DFT results

## BaCa2Br6 (P-31m), (11-20) face, 7.4 Å slab
vdW-DF2 results
ionization energy: 7.09 eV

## Y5Zn (P4/mmm), (110) face, 10.0 Å slab
WC results
remark: doubtful: it includes the strain energy of another functional's geometry
surface energy: 1.06 J/m2

## HfZr3N2 (Amm2), (010) face, 3.8 Å slab
DFT-r2SCAN results
mean distance to the nearest neighbour: 2.196 Å
distance between the film's outermost nuclei: 2.847 Å
shortest distance between two atoms: 2.176 Å

## double perovskite Sr2CeIrO6, (010) face, 5.8 Å slab
DFT-PBEsol results
surface energy: 1.18 J/m2

## Sr3Mg4Y (P4/mmm), neutral strontium-on-yttrium antisite defect, 32 atoms/cell
DFT (LDA) results
density of states within about 0.4 eV of the Fermi level: 0.887 states/eV per atom

## CdZn5O6 (P31m), neutral Cd-on-Zn antisite (site 2 of 2), 36-atom cell
DFT-PBEsol results
calculated widest gap near the Fermi level: 0.323 eV
calculated gap between filled and empty levels: 0.323 eV

## LaPd6Bi (P4/mmm), neutral palladium self-interstitial, 32-atom cell, μ_i = μ_i(pure element)
LAK results
remark: doubtful: it includes the strain energy of another functional's geometry
defect formation energy: 2.49 eV

## silver indium selenide (AgInSe2) (R-3m)
AM05 results
density of states within about 0.4 eV of the Fermi level: 0.346 states/eV per atom

## C15 NbCr2 (Fd-3m), silver incorporated on the niobium sublattice, 1 out of 8
DFT-HSE06 results
substitution energy: 1.64 eV

## Sr7In3O2 (P2/m), Bi substituting for In (next to 2 In and 10 Sr), 1 in 6
PET-MAD-S 1.6 (machine-learned potential) results
substitution energy: -1.02 eV

## Hf2CoCu3Al2 (P3m1)
optB88-vdW results
density of states within about 0.4 eV of the Fermi level: 0.522 states/eV per atom

## Sr2PdIn2Sn4 (I4/mmm), (101) face, 17.0 Å slab
vdW-DF-C09 results
calculated band gap: 0.00 eV